PbSe (lead(II) selenide) (P63mc, hexagonal), n-type carriers | HSE06+SOC | Seebeck coefficient at 600 K and a carrier concentration of 1e+18 cm⁻³ -41 μV K⁻¹ | Seebeck coefficient at 600 K and a carrier concentration of 1e+19 cm⁻³ -192 μV K⁻¹ | Seebeck coefficient at 600 K and a carrier concentration of 1e+20 cm⁻³ -158 μV K⁻¹ | Seebeck coefficient at 600 K and a carrier concentration of 1e+21 cm⁻³ -51 μV K⁻¹
Mn3(AsO4)2 (manganese(II) arsenate) (P21/c, monoclinic) | r2SCAN+U | rms displacement u_rms of Mn along [100] at T = 298 K 0.100 Å | r.m.s. amplitude of vibration of manganese parallel to the b axis at 298 K 0.114 Å | root mean square atomic displacement (Mn, ∥ c, 298 K) 0.094 Å | rms displacement u_rms of As along [100] at T = 298 K 0.075 Å | r.m.s. amplitude of vibration of arsenic parallel to the b axis at 298 K 0.076 Å | root mean square atomic displacement (As, ∥ c, 298 K) 0.082 Å